{"compound": "cadmium aluminum selenide", "space_group": "Amm2, orthorhombic", "method": "HSEsol", "magnetic moment per atom [Bohr magnetons per atom]": 0.00}
{"compound": "AgBaO₂", "space_group": "P4/mmm, tetragonal", "method": "DFT-r2SCAN", "remark": "the magnetic order is undecided", "magnetic moment per atom [Bohr magnetons per atom]": 0.03}
{"compound": "TiOF2", "space_group": "P4mm", "method": "r2SCAN+rVV10", "magnetic moment per atom [Bohr magnetons per atom]": 0.00}
{"compound": "LaPt2Al", "space_group": "Cmcm", "method": "DFT-PBEsol", "magnetic moment per atom [Bohr magnetons per atom]": 0.00}
{"compound": "Ba₂FLuO₃", "space_group": "Pnma, orthorhombic", "method": "HSEsol", "magnetic moment per atom [Bohr magnetons per atom]": 0.00}
{"compound": "RbVCl3", "space_group": "P63/mmc", "method": "HSE06+D3", "magnetic moment per atom [Bohr magnetons per atom]": 0.00}
{"compound": "TaBe2", "space_group": "Fd-3m", "method": "DFT-PBE", "magnetic moment per atom [Bohr magnetons per atom]": 0.00}
{"compound": "NiFeO(PO4)", "space_group": "Pnma", "method": "DFT-r2SCAN", "magnetic moment per atom [Bohr magnetons per atom]": 0.00}
{"compound": "H₂O₅Sr₃V₂", "space_group": "I4/mmm, tetragonal", "method": "DFT-r2SCAN", "magnetic moment per atom [Bohr magnetons per atom]": 0.00}
{"compound": "TiV(BO3)2", "space_group": "R-3", "method": "r2SCAN+U", "magnetic moment per atom [Bohr magnetons per atom]": 0.30}
{"compound": "BaCdOS", "space_group": "P6₃mc, hexagonal", "method": "r2SCAN+rVV10", "magnetic moment per atom [Bohr magnetons per atom]": 0.00}
{"compound": "half-Heusler ErAuSn", "space_group": "F-43m", "method": "r2SCAN+rVV10", "remark": "4f moments left out", "magnetic moment per atom [Bohr magnetons per atom]": 0.00}